Calculated properties

We ran r²SCAN on SnGe2SiO8 (Pm) and found that its electron effective mass m* is 0.28 m0.

We ran HSEsol on a free-standing 2D crystal of 1T-SnSe₂ (P-3m1) (1 layer) and found that its ionization potential (IP) is 6.55 eV.

We ran PBEsol on a neutral Rh vacancy in LaRh3B2 (P6/mmm) (36-atom cell, from the pure elements) and found that its defect formation enthalpy ΔH_f is 2.99 eV.

When a (100) slab of Si₃C (Pmn2₁) (6.7 Å film) is calculated with PW91, the ionization potential (IP) is 4.75 eV.

We ran r2SCAN+D3(BJ) on chlorine incorporated on the sulfur sublattice (Cl_S) (site 2 of 3) in ordered Zr₀.₅Ti₀.₅S₁.₅Se₀.₅ (P3m1) (1 in 12) and found that its density of states N(E) averaged over approximately E_F ± 0.4 eV is 0.402 states/eV per atom.

We ran LDA on a (11-20) slab of ordered NaCl₀.₅Br₀.₅ (R-3m) (8.0 Å film) and found that its ionization potential (IP) is 6.27 eV.

When Sc substituting for Ti in GeTiO4 (Cmmm) (1 in 4) is calculated with PBE, the lattice parameter a is 6.482 angstrom, the b-axis length is 6.577 angstrom, the c-axis length is 2.950 angstrom, the average bond length at the dopant site (6 nearest neighbors) is 2.076 angstrom and the atomic volume change ΔΩ/Ω_0 is 2.248 %.

When ordered In₀.₅Ga₀.₂₅Al₀.₂₅As (R3m) is calculated with r²SCAN, the calculated largest energy gap near the Fermi level is 0.348 eV and the calculated energy gap between occupied and unoccupied states is 0.348 eV.

We ran PET-OMAD-S (machine-learned potential) on a (010) slab of ordered Zr₀.₅Ti₀.₅C (Pmmn) (4.5 Å film) and found that its surface formation energy is 1.77 J m-2.

Experiment gives BP (cubic, F-43m) a density of 2.97 g/cm³. We ran PBEsol on wurtzite BP (P63mc) and found that its lattice parameter a is 3.179 angstrom, its c-axis length is 5.274 angstrom, its crystallographic density D_x is 3.005 g/cc, its avg. NN distance r_NN is 1.952 angstrom and its mean nearest-neighbour (NN) distance of phosphorus for a coordination number of 4 is 1.957 angstrom.

When a neutral selenium vacancy (V_Se) (next to 3 Hf) in SnHf₃Se₈ (P-3m1) (36-atom cell, from the pure elements) is calculated with optB88-vdW (remark: doubtful: it includes the strain energy of another functional's geometry), the defect formation enthalpy ΔH_f is 2.14 eV.

When ZrTe (P-6m2) is calculated with PBE, the density of states N(E) averaged over approximately E_F ± 0.4 eV is 0.290 states/eV per atom.